DFT (LDA) gives rhombohedral Pd₆SiYb₂ (space group R-3m) a mean atomic volume of 16.4 Å^3/atom.
DFT-r2SCAN predicts that LuHf2Re6 (space group R-3m) has a magnetization M of 0.00 μ_B/atom.
r2SCAN+rVV10 gives triclinic Al₂₀Cu₄S₃₁Te (space group P1) a mean atomic volume of 20.4 Å^3/atom.
DFT-r2SCAN gives a neutral oxygen monovacancy (V_O) in rhombohedral AlBiO₃ (O-rich growth conditions) a formation energy E_f of 5.18 eV.
DFT-r2SCAN gives monoclinic HfO₆Ti₂ (space group C2/c) a self-trapping energy of the electron polaron of 0.05 eV and a self-trapped electron level depth of 0.63 eV.
DFT-r2SCAN gives monoclinic F₇GaZr (space group P2₁/c) a mass density of 4.44 g cm⁻³, an energy relative to the most stable decomposition products of 6 meV atom⁻¹ and a cohesive energy of 5.16 eV atom⁻¹.
HSEsol predicts that cubic Cd₃Te₄Zn (space group P-43m) has a mean atomic volume of 32.4 Å^3/atom.
DFT-HSE06 gives monoclinic Al₂CaO₄ (space group P2₁/m) a computed VBM–CBM gap of 6.43 eV.
DFT-r2SCAN gives Ca2AlNbO6 (space group R3) a magnetization M of 0.00 μ_B/atom.
r2SCAN+D4 gives trigonal Ge₂Sb₄Te₃ (space group P-3m1) a formation energy from the elements of 0.01 eV atom⁻¹.
DFT-r2SCAN predicts that Ca8Mn15CoP16 (space group P1) has a max. atomic moment of 3.87 μ_B and a magnetization of 0.03 T.
DFT-r2SCAN predicts that Ba2Si2Te (space group Fd-3m) has a mean atomic volume of 41.6 Å^3/atom.
DFT-r2SCAN gives monoclinic Ag₁₂B₆Ga₅O₂₄Tl(301) surface (space group C2) a surface energy of 0.56 J m⁻².
RPBE gives the (110) surface of ZrRuTe (space group F-43m) a DFT-RPBE adsorption energy Ead of molecularly adsorbed N₂ of -0.71 eV.
the study of adsorption in HSE06+D4 (starting from r2SCAN's structures) predicts that the (0001) surface of Pd8Zr27N24 (space group R32) has a ΔE_H* (HSE06+D4) of -0.40 eV, an E_ads of OH (HSE06+D4) of 1.03 eV and a ΔΔE_ads(H − OH) with the D4-corrected HSE06 hybrid functional of -1.43 eV.
DFT-r2SCAN gives tetragonal CdCu₂Ge₃S₈(201) surface (space group P-4) (remark: perhaps lowered by a distortion) a surface energy of 0.50 J m⁻².
DFT-r2SCAN gives the (112) surface of BeAl2Ge2O8 (space group I41/acd) a surface energy of 1.90 J m⁻².
DFT-r2SCAN predicts that triclinic In₁₇Mo₂O₃₆RuSb (space group P1) has a formation energy from the elements of -1.79 eV atom⁻¹.
DFT-HSE06 gives monoclinic Ga₂Ge₂O₇ (space group P2/m) a computed smallest direct gap of 3.86 eV.
r2SCAN+rVV10 predicts that trigonal Br₉Hg₃Ir (space group P-3) has a shear modulus of 7 GPa and a modulus of elasticity in tension of 19 GPa.
DFT-r2SCAN gives Ta2IrPtGaGe (space group R3m) a magnetization M of 0.00 μ_B/atom.
r2SCAN+rVV10 gives Li4TiSe4 (space group Pnma) a computed VBM–CBM gap of 2.39 eV.
DFT-r2SCAN gives a neutral selenium monovacancy (V_Se) in monoclinic BiLiSeSr₂ (space group P2₁/m) (Se-rich growth conditions) a formation energy E_f of 5.05 eV.
r2SCAN+rVV10 gives orthorhombic AlBa₂BiS₅ (space group Pnma) a magnetization M of 0.00 μ_B/atom.
r2SCAN+U gives tetragonal AlK₂MnO₄ (space group I-4) a max. atomic moment of 3.19 μ_B, a magnetization of 0.00 T and a lowest energy among non-FM spin configurations, referenced to FM of -3 meV per magnetic atom.
RPBE gives tetragonal Ge₄Sb₄Ti₃W(001) surface (space group P4/nmm) (slab: large) an Ead of H using RPBE of -0.03 eV, an E_ads of OH (RPBE) of 0.47 eV and a H adsorption energy minus OH adsorption energy (RPBE) of -0.50 eV.
DFT-r2SCAN predicts that rhombohedral Ni₅Pd₃ (space group R-3m) has a bulk modulus K of 186 GPa.
r2SCAN+rVV10 predicts that NdCoSi (space group P4/nmm) (no spin) has a mean atomic volume of 19.1 Å^3/atom.
DFT-r2SCAN predicts that triclinic Al₄Cu₆Se₁₆Zn₇ (space group P1) has a formation energy from the elements of -0.71 eV atom⁻¹.
r2SCAN+D4 gives monoclinic HLiO₄Te (space group Pc) a shear modulus of 22 GPa and a modulus of elasticity in tension of 57 GPa.
DFT-PBEsol gives cubic N₄TaZr₃ (space group Pm-3m) a bulk modulus K of 290 GPa.
rev-vdW-DF2 predicts that monoclinic HfSe₃ (space group P2₁/m) has a mass density of 7.36 g cm⁻³, an energy relative to the most stable decomposition products of -23 meV atom⁻¹ and a DOS at the Fermi level of 0.09 per eV per atom.